| Crystal | Space group | Functional | Result |
|---|---|---|---|
| ScInTe<sub>3</sub> | Pnma, no. 62 | r²SCAN | V/N 35.4 Å^3/atom |
| Sc<sub>5</sub>SiN<sub>5</sub> | P4/mmm, no. 123 | r²SCAN | ΔH<sub>f</sub> -1.87 eV/atom |